Simulation summary

Sr$_2$TiNbO$_6$ (space group P4/mmm, tetragonal) | GGA-PBE | density of states within about 0.2 eV of the Fermi level 0.205 states/eV per atom
InBP$_2$ (space group R3m, rhombohedral) | WC | density of states within about 0.2 eV of the Fermi level 0.071 states/eV per atom
VOSe (space group Cmmm), -1.2% uniaxial strain along [100] | GGA-PBEsol | density of states within about 0.2 eV of the Fermi level 0.509 states/eV per atom | spin polarisation near the Fermi level 68.61 % | largest spin moment on one atom 1.092 μB | energy relative to the unstrained cell 2.198 meV/atom | uniaxial stress, positive in tension -4.013 GPa
PbSnO2Te (space group I4mm) | PBE+D3(BJ) | density of states within about 0.2 eV of the Fermi level 0.360 states/eV per atom
hexagonal diamond Sn (space group P63/mmc) | GGA-PBE (remark: doubtful) | density of states within about 0.2 eV of the Fermi level 0.038 states/eV per atom
MoWAl (space group I4mm, tetragonal) | GGA-PBEsol | density of states within about 0.2 eV of the Fermi level 0.765 states/eV per atom | mean Fermi velocity 3.534 10⁵ m/s
Sr$_2$ZrRuO$_6$ (space group I4/m, tetragonal), under uniaxial strain of +1% in the [100] direction | LDA | density of states within about 0.2 eV of the Fermi level 0.302 states/eV per atom | spin polarisation near the Fermi level -75.76 % | largest spin moment on one atom 1.312 μB
ReMoS$_3$Se (space group P3m1, trigonal), 6 GPa | PBE+D3(BJ) | density of states within about 0.2 eV of the Fermi level 0.522 states/eV per atom
ordered Ta$_{0.5}$Nb$_{0.5}$N (space group P-6m2, hexagonal), +3.6% uniaxial deformation along [1-100], cell otherwise fixed | GGA-PBE (remark: doubtful) | density of states within about 0.2 eV of the Fermi level 0.067 states/eV per atom
corundum-type Ti2O3 (space group R-3c), +1% biaxial strain in the (10-10) plane, other dimensions held | GGA-PBEsol (remark: doubtful) | density of states within about 0.2 eV of the Fermi level 0.424 states/eV per atom
YCoGa$_5$ (space group P4/mmm, tetragonal), 6 GPa | GGA-PBEsol | density of states within about 0.2 eV of the Fermi level 0.247 states/eV per atom
Ba$_2$Ti$_2$N$_3$F$_3$ (space group Cm, monoclinic) | GGA-PBE | density of states within about 0.2 eV of the Fermi level 0.258 states/eV per atom